Simulation summary

Calculations on the (100) surface of NdMn2Si2 (I4/mmm) (3.9 Å film) with GGA-PBEsol yield a D(E) averaged from about 0.2 eV below to about 0.2 eV above EF of 1.523 states/eV per atom, a spin polarization near the Fermi level of 42.14 % and a largest atomic spin magnetic moment of 3.064 μ_B.